According to HSE, a thin film exposing the (110) face of lanthanum copper oxide La3CuO6 (around 10 Å in thickness, indices relative to the ordered structure's axes, outermost O exchanged for Se) has an electron affinity of 5.00 eV.
According to rVV10, a 2D sheet of hafnium triselenide (P21/m) (2L) has an electron affinity of 5.26 eV.
According to LDA, a sheet of Ag2CdP2S6 (C2/c) (2 layers) has an electron affinity of 4.56 eV.
At the HSE12 level, the (100) surface of Al3PAs2 (I-4m2) (4.0 Å film) shows an electron affinity of 3.45 eV.
At the GGA-PBEsol level, a 2D sheet of radium gallium bromide RaGa2Br6 shows an electron affinity of 3.44 eV.
At the HSEsol level, a 2D sheet of Mg2BrI3 (Pm) (2L) shows an electron affinity of 2.48 eV.
At the GGA-PBEsol level, the (010) surface of BaSrCrO4 (P21/m) (8.7 Å film) shows an electron affinity of 2.71 eV.
At the BEEF-vdW level, SnZn2GeAs4 (1 0 0) (I-4) (14.4 Å slab) shows an electron affinity of 4.73 eV.
According to r2SCAN+D4, the (001) surface of LaSbO4 (C2/c) (6.1 Å film) has an electron affinity of 3.15 eV.
According to HISS, the (110) surface of AuO (P21/c) (7.8 Å film) has an electron affinity of 6.45 eV.
At the HSE level, the (11-20) face of yttrium carbide Y3C2 (P-3m1) (7.2 Å slab) shows an electron affinity of 2.09 eV.
At the HISS level, a 2D sheet of SnGeS2Se2 (P21/m) (4L) shows an electron affinity of 5.33 eV.
At the optB88-vdW level, TlHClBr (0 1 0) (Cm) (7.5 Å slab) shows an electron affinity of 2.71 eV.
According to HISS, a thin film exposing the (001) face of calcium peroxide (approx. thickness 14 Å, Ba instead of the outermost Ca) has an electron affinity of 0.39 eV.
According to HSE, the (1 0 0) face of lithium barium arsenide Li2BaAs2 (I4/mmm) (9.0 Å slab) has an electron affinity of 2.29 eV.
At the LDA level, CuRb2Cl2Br2 (0 0 1) (Cmce) (7.1 Å slab) shows an electron affinity of 5.63 eV.
According to r²SCAN, SnGeSe4 (1 0 1) (P-42c) (5.0 Å slab) has an electron affinity of 4.37 eV.
At the HISS level, the (100) surface of Ca2MgSe3 (Immm) (4.0 Å film) shows an electron affinity of 2.29 eV.
At the N12-SX level, CdNa2STe (11-20) (P3m1) (11.4 Å slab) shows an electron affinity of 2.49 eV.
At the r2SCAN+D3(BJ) level, a 2D sheet of cadmium chloride (R-3m) (2L) shows an electron affinity of 3.90 eV.
According to r²SCAN, the (11-20) surface of SnGeSeTe (R3m) (6.3 Å film) has an electron affinity of 4.19 eV.
At the r²SCAN level, the (11-20) face of barium strontium chloride BaSrCl4 (R-3m) (5.0 Å slab) shows an electron affinity of 1.22 eV.
At the MS1 level, a neutral missing Te atom (site 7 of 9) in a sheet of InBi3Sb2Te9 (simulation box of 30 atoms) shows an electron affinity of 4.47 eV.
According to BEEF-vdW, the (010) surface of Al5P2As2Sb (Cm) (8.0 Å film) has an electron affinity of 4.35 eV.